Crystal	System	Method	Remark	Result
amorphous multicomponent oxide with In, Ga and Zn cations in a mole ratio of 1:4:1	Ga atom (bonded to 4 O; to 5 O without the defect; 2.05 Å from the defect) at an O vacancy (charge +2; the missing O was bonded to 3 Ga; nearest metals Ga at 2.0 Å, Ga at 2.1 Å, Ga at 2.2 Å, Ga at 2.9 Å and Ga at 3.5 Å)	DFT (r2SCAN)	such values missed their lab check; a learned potential made the glass; includes a lasting rearrangement of the glass; the sign means little, as η is near 1	quadrupole coupling C_Q of ⁷¹Ga 20.0 MHz; field-gradient asymmetry η 0.93
GaN	complex of substitutional Sn on the Ga site and interstitial N, in the q = 0 charge state	DFT (r2SCAN)	such values missed their lab check, which had only other elements	initial-state Ga 2p binding-energy shift from the perfect crystal (one atom 2.5 Å from the defect's centre, the lower in value of 2 sorts there) -0.38 eV; initial-state Ga 2p binding-energy shift from the perfect crystal (one atom 2.5 Å from the defect's centre, the higher in value of 2 sorts there) -0.27 eV; initial-state Ga 2p binding-energy shift from the perfect crystal (one atom 3.0 Å from the defect's centre) 0.06 eV; initial-state Ga 2p binding-energy shift from the perfect crystal (one atom 3.1 Å from the defect's centre) -0.27 eV; initial-state Ga 2p binding-energy shift from the perfect crystal (one atom 3.6 Å from the defect's centre) -0.06 eV
gaseous SiH(SiH3)2	name: hydridobis(silyl)silicon	B2GP-PLYP-D3(BJ)//ωB97X-D3(BJ)	-	adiabatic ionization energy 7.31 eV
aqueous-phase OH⁻ attack cleaving the Ta–N linkage of the TaO(OH)<sub>2</sub>-NHTaO(OH)<sub>2</sub> cluster representing an oxidized tantalum nitride surface	with 3 extra water molecules treated explicitly, 1 mol L⁻¹ etchant, via hydrolysis	LC-ωPBE-D3(BJ)/SMD//B3LYP-D4	this method missed its lab check; the metal has fewer neighbors than in many solids, so may react far more easily than its film; the metal may hold too few waters; ωB97M-V's barriers on metals are below measured ones; forms with a further bridge, which can be much lower, were left out	Gibbs energy barrier at 25 °C (largest rise from the reactants or any minimum reached first) 35.6 kJ/mol; log10 of the Eyring rate per bond in s⁻¹ (25 °C, 1 mol/L of etchant) 6.5
amorphous multicomponent oxide with In, Ga and Zn cations in a mole ratio of 2:1:3	90 O atoms, melt-quench model no. 2, without defects	LAK on r2SCAN geometries	such values missed their lab check; a learned potential made the glass	mean size of the quadrupole coupling C_Q of ¹⁷O (over all) 2.99 MHz; mean size of the quadrupole coupling C_Q of ¹⁷O (over the 27 bonded to 3 metals) 3.98 MHz; mean size of the quadrupole coupling C_Q of ¹⁷O (over the 63 bonded to 4 metals) 2.56 MHz
wurtzite-type AlN with lutetium substituted on 33.3% of the cation sites	biaxially strained (0%) (0001) film, single Al<sub>32</sub>Lu<sub>16</sub>N<sub>48</sub> SQS, coherent polarization reversal through the layered hexagonal phase	HSE06 on r2SCAN+rVV10 geometries	not checked against measurements	switching barrier 332.1 meV per formula unit
4H-SiC(0001), with one H on each top Si atom	band of the umbrella of CH3 bonded to Si (3 modes per cell) at the reacting site after the step Si-H* + SiMe3(NMe2) → Si-SiMe3* + HNMe2, 1.0 nm² cell	r2SCAN+rVV10	the product may have lower forms	harmonic wavenumber (intensity-weighted mean) 1260 cm-1; harmonic wavenumber with D in place of H 988 cm-1
capacitor at V = 0 (film: wurtzite Al<sub>0.67</sub>Sc<sub>0.33</sub>N (0001), both electrodes: CoSi<sub>2</sub> (111) with Si termination)	8 cation planes thick, ordered alloy with zigzag chains of the rarer cation, fluorite-type CoSi2 strained to fit the film, abrupt single-domain model	PBEsol on r2SCAN+rVV10 geometries	the same calculation in r2SCAN+rVV10 missed its lab check; an electrode reconstructed; includes any change in the interface's bonding	change in the electron barrier on polarization switching (pointing away from the electrode minus toward it) -0.14 eV